Calculated properties

According to r2SCAN on r2SCAN+rVV10 geometries, an unsupported (101) nanosheet comprising 6 cationic layers of t-Hf0.5Zr0.5O2 (P42/nmc) (indexed on a 3.6 × 3.6 × 5.2 Å cell, Hf and Zr in alternate planes, with 2 H2O taken up on each face, doped with 1 Sr for Hf and 1 O vacancy per 45 Å² cell, dopants in the outermost cation layer at the face with the higher vacuum level before doping) (remark: not checked against measurements) has a solution energy (taking up rock-salt SrO and giving off monoclinic HfO2) of -1.505 eV per Sr.

According to r2SCAN on r2SCAN+rVV10 geometries, a free-standing (-111) film of 6 cation layers cut from monoclinic (P21/c) ZrO2 (with 2 H2O taken up on each face, doped with 1 Sr for Zr and 1 O vacancy per 44 Å² cell, dopants in the second cation layer) (remark: not checked against measurements) has a solution energy (taking up rock-salt SrO and giving off monoclinic ZrO2) of 1.284 eV per Sr.